DFT results

We ran transition-state theory on rev-vdW-DF2//r2SCAN+rVV10 on the reaction Hf(MeCp)2Me(OMe) → Hf(MeCp)2(OMe)* + Me* (Hf(MeCp)2Me(OMe) = methoxo(methyl)bis(methylcyclopentadienyl)hafnium) at a full inhibitor layer of trimethoxy(propyl)silane (bound by Si(nPr)(OMe)3 → SiC5H13O2* + CH2O* + ½ H2; 2.0 per nm²) on W(110) (clean surface) (1.48 nm² slab cell, gas phase at 10 Pa) (remark: not checked against measurements; an unconfirmed saddle; the inhibitors move aside, over an unknown barrier; with estimated vibrations) and found that its log10 of the rate constant of the reaction from the adsorbed state in s⁻¹ (250 °C) is -8.6.

When solid Ga(PMe3)ClH2 (crystal of discrete molecules, P21, 2 f.u. per primitive cell) is calculated with rev-vdW-DF2 (remark: this method missed its lab check on differences between like compounds; probably too high, as the crystal has no thermal expansion or disorder), the sublimation entropy at 298 K and 1 bar is 193 J/(mol K).

We ran B2GP-PLYP-D3(BJ)//ωB97X-D3(BJ) on gaseous MoO2Cl(OH) (name: chloro(hydroxo)dioxomolybdenum) (remark: not checked against measurements) and found that its adiabatic ionization energy is 11.52 eV, its vertical electron affinity is 0.75 eV, its adiabatic electron affinity is 1.87 eV and its anion vertical detachment energy is 2.56 eV.

We ran HSE06 on r2SCAN geometries on an O atom (neighbours In at 2.08 Å (which has 5 O), In at 2.21 Å (6 O), In at 2.27 Å (4 O), In at 2.35 Å (6 O); 3.32 Å from the defect) at an O vacancy (charge +1; the missing O was bonded to 3 In; nearest metals In at 2.0 Å, In at 2.1 Å, In at 2.5 Å, In at 3.4 Å and In at 3.7 Å) in a-In2O3 (remark: a learned potential made the glass; this form is never the stable one in HSE06) and found that its net s spin on the atom (in its PAW sphere) is 0.005 electrons and its net p spin on the atom (in its PAW sphere) is 0.065 electrons.

We ran HSE06-D3(BJ)//r2SCAN+rVV10 on the reaction CH3* + H* → CH4(g) (recombinative desorption) at the two atoms of one dimer (Si-CH3 and Ge-H) on otherwise Cl-covered Si(001)-2×1 (2.36 nm² cell) (remark: not checked against measurements; other bonds change too; the surface rearranged as it relaxed) and found that its reaction energy (to the separated products) is 1.69 eV, its reaction energy (to the adsorbed products, before desorption) is 1.42 eV and its desorption energy of the gaseous product is 0.26 eV.

We ran r2SCAN ΔSCF on r2SCAN+rVV10 geometries on a C atom (bonded to 2 H and 2 C; one of 2 alike) of intact adsorbed BuSH on clean Si-Co-Si trilayer-terminated CoSi2(111) (coverage 0.91 × 10¹⁴ cm⁻²) (remark: its lab check passed, but had no case like this; the hole is probably overscreened in this small cell) and found that its core-level C 1s binding energy (from the Fermi level, calibrated to one measured line) is 284.72 eV.

When an unsupported 1.77-nm-thick nanosheet with (001) faces, made of niobium monoarsenide (NbAs) (I41md) (asymmetric slab of 12 atomic layers, ordered F adlayer (8.3 atoms/nm²) on the Nb-terminated top surface, 300 K, transport along the lower-conductivity in-plane <100> direction) is calculated with RPBE on rescaled r2SCAN geometries (remark: not checked against measurements), the ballistic conductance per width is 4.22 G₀/nm, the ballistic conductance per cross-sectional area is 0.184 ×10¹⁵ S/m², the ratio to the bulk's ballistic conductance per area is 3.43, the ratio to the bulk's conductivity (at the same constant relaxation time) is 2.21 and the ratio to the clean film's ballistic conductance (along the same crystal direction) is 0.681.

We ran r2SCAN+rVV10//rev-vdW-DF2 on the elementary step Al(N(CH3)2)I* → N(CH3)2* + AlI* on Al3Ta(110) (Al termination) (remark: the same calculation in rev-vdW-DF2 missed its lab check) and found that its activation barrier from the adsorbed reactant is 1.27 eV.

We ran ωB97X-D3(BJ) on the transition state of the gas-phase reaction Si(CH3)3(N(CH3)2) + HOSiH2OSiH2OH → Si(CH3)3(OSiH2OSiH2OH) + HN(CH3)2 (singlet path; second reactant: a molecular model of a pair of neighbouring silanols; surface modeled: silica) and found that its H-N distance (forming bond) is 1.03 Å and its H-N Mayer bond order (forming bond) is 0.87.

When the point defect Fe_i in elemental silicon (Si) (charge 0, spin 1, about Td symmetry, nucleus: Fe with 10 Si at 2.39 to 2.74 Å, part of the defect and with the most spin) is calculated with PBEsol on HSE06 geometries (remark: transition-metal guests' couplings missed their lab check; the orbital term is left out, and may be large), the isotropic ⁵⁷Fe hyperfine coupling a is -14.6 MHz and the axial ⁵⁷Fe hyperfine coupling b (A∥ = a + 2b) is 0.00 MHz.

We ran rev-vdW-DF2 on CCHCH(O)CCC on the (110) surface of molybdenum and found that its shortest bond from adsorbate C to surface Mo is 2.03 Å, its shortest bond from adsorbate O to surface Mo is 2.13 Å, its longest C-C bond length within the adsorbate is 1.53 Å, its C-H bond length within the adsorbate is 1.10 Å and its C-O bond length within the adsorbate is 1.45 Å.

When interstitial Ta in ScAl7N8 (Cm) (an ordered alloy) is calculated with HSE06 (remark: a lower state may be missing; spin-orbit coupling matters here, and is left out; less sure for a partly filled d or f shell; an unsure finite-size correction; the host's gap may be too narrow; this method missed its lab check), the transition level above valence band (+5/+4) is 1.45 eV and the transition level below conduction band (+5/+4) is 3.93 eV.

We ran r2SCAN+rVV10 on the reaction O-H* + O-AlCl2* → (O)2AlCl* + HCl (later ligand exchange; following O-H* + AlCl3 → O-AlCl2* + HCl; the grafted Al is bonded to one O and one OH of the surface) on α-cristobalite SiO2(101) with 4.9 single Si-OH groups per nm² (slab model with a 1.63 nm² lateral cell) and found that its H-Cl distance at the transition state (a bond that the reaction forms) is 1.35 Å, its O-H distance at the transition state (a bond that the reaction breaks) is 1.71 Å, its Al-Cl distance at the transition state (a bond that the reaction breaks) is 2.54 Å and its lower bound on the transition state's imaginary frequency is 169 cm-1.

When interstitial Ti in 4H-SiC (P63mc) (net spin 0 μB at charge +4 and 1 μB at charge +3) is calculated with HSE06 (remark: an unsure charge correction; such barriers missed their lab check, and real ones can be far lower), the classical capture barrier from the configuration-coordinate curves (hole capture at charge +3) is 0.04 eV and the Marcus capture barrier (hole capture at charge +3) is 0.04 eV.

When one Li atom on free-standing monolayer 1T-ZrS2 with two S vacancies, one in each face and as close as they can be is calculated with RPBE on r2SCAN+rVV10 geometries (remark: not checked against measurements; the empty opening is metastable; assumes that the spin changes freely), the barrier to pass through the sheet from where it lands is 1.47 eV.

When a surface Ti atom (bonded to 7 Si, and to N and Ta of the adsorbate; 0.1 Å above the adsorbate-free surface's top heavy atom) beside reacted Ta(NtBu)(NEt2)3 (split into C12H29N3Ta (on Si and Ti) and C4H10N (on Si and Ti)) on pristine (001) facet of C54-type TiSi2 (coverage 0.64 × 10¹⁴ cm⁻²) is calculated with PBEsol ΔSCF on r2SCAN+rVV10 geometries (remark: its lab check passed, but had no case like this; the thin slab distorts; the surface is metastable, as it has a lower form; other products may be lower), the core-level Ti 2p3/2 binding-energy shift (relative to the substrate's own line) is 0.52 eV.

When the reaction Al(CH3)2ClI(a) → Al(CH3)2Cl(a) + I(a) on Al-terminated γ-TiAl(110) is calculated with harmonic transition-state theory on optB88-vdW//rev-vdW-DF2 (remark: the same calculation in rev-vdW-DF2 missed its lab check on barriers), the log10 of the forward rate constant in s⁻¹ (200 °C) is 6.5, the log10 of the forward rate constant in s⁻¹ (300 °C) is 7.5, the log10 of the forward rate constant in s⁻¹ (400 °C) is 8.3 and the log10 of the backward rate constant in s⁻¹ (300 °C, per site at unit coverages) is 7.4.

When an O atom (bonded to 2 Ga and 1 Zn; 2.96 Å from the defect) at interstitial H (charge -1; as a hydroxyl; nearest metals Ga at 2.4 Å, In at 2.6 Å, In at 2.8 Å, Ga at 2.8 Å and In at 2.8 Å) in amorphous InGaZnO4 of low density (5.53 g/cm³) is calculated with LAK on r2SCAN geometries (remark: such values missed their lab check; a learned potential made the glass; the structure isn't a minimum in HSE06; metals trap two of the electrons, and in HSE06 such forms are almost never as stable as charge +1; includes a lasting rearrangement of the glass), the quadrupole coupling C_Q of ¹⁷O is 4.25 MHz.

When a free-standing 0.65 nm diameter [100] nanowire of Al3Sc (Pm-3m) (8 atoms per repeat, as Al6Sc2, 300 K, current along the wire) is calculated with r2SCAN (remark: not checked against measurements; another spin state competes), the ballistic conductance (Fermi level shifted by -0.2 eV) is 2.62 G₀, the ballistic conductance (Fermi level shifted by -0.1 eV) is 3.87 G₀, the ballistic conductance (Fermi level shifted by +0.1 eV) is 2.46 G₀ and the ballistic conductance (Fermi level shifted by +0.2 eV) is 3.06 G₀.

We ran LAK on CaPdCd (Pnma) (r2SCAN structure, axes b < a < c) and found that its product ρλ of resistivity and mean free path (constant mean free path, along a) is 16.8 ×10⁻¹⁶ Ω m², its product ρλ of resistivity and mean free path (constant mean free path, along b) is 13.8 ×10⁻¹⁶ Ω m², its product ρλ of resistivity and mean free path (constant mean free path, along c) is 15.7 ×10⁻¹⁶ Ω m² and its product ρλ of resistivity and mean free path (constant mean free path, from the conductivity's mean over directions) is 15.3 ×10⁻¹⁶ Ω m².

We ran optB88-vdW//rev-vdW-DF2 on ligand dissociation AlH(acac)* → acac* + AlH* on the (111) facet of Rh (acac: acetylacetonate) (remark: this method puts whole depositions too far uphill) and found that its reaction energy (each species adsorbed separately) is 1.56 eV.

When CH3CC(a) → CH3(a) + C2(a) at the Al-terminated RuAl(100) surface is calculated with rev-vdW-DF2 (remark: this method missed its lab check), the activation barrier from the adsorbed reactant is 1.11 eV.

We ran HSE06 on the point defect S_O in rhombohedral yttrium oxide fluoride (R-3m) (remark: a further charge may be stable; a charge may not be stable; the carriers may be the host's own) and found that its lowest stable charge is -3 e.

We ran HSE06-D3(BJ)//r2SCAN+rVV10 with a ωB97M-V cluster correction on the etch step (*N)2(*NH)SiF + HF(g) + NH3(g) → (*N)(*NH)SiF2 + *NH + NH3(g) (HF breaking the Si-N back bond (to *N), with NH3 as the proton's relay) on β-Si3N4(0001) with 6.0 OH and 6.0 NH per nm² (1.50 nm² cell) (remark: not checked against measurements; a better way to the gas may need less; the surface is metastable, as it has a lower form) and found that its desorption energy of the gaseous product is 0.39 eV.